Calculated properties

With HSE06, we obtain for Ba4P2S (space group Fd-3m) a volume of 42.0 Å³ per atom.

With r2SCAN, we obtain for KMnBiCl6 (space group P312) (spins ferromagnetic) a volume of 30.3 Å³ per atom.